{"compound": "amorphous SiO2 with 4.1 OH per nm²", "system": "band of the O-H stretch of hydrogen-bonded OH bonded to Si (one mode per cell) at the reacting site after the step O-H* + O-SiCl3* → (O)2SiCl2* + HCl (earlier: SiCl4 binds at O-H and loses Cl as HCl), 1.5 nm² cell", "method": "r²SCAN+rVV10", "remark": "such values missed their lab check in r2SCAN+rVV10; one small patch, and a learned potential made the glass; the product may have lower forms; rough for a hydrogen-bonded group", "anharmonic frequency (Morse estimate) [1/cm]": 3482}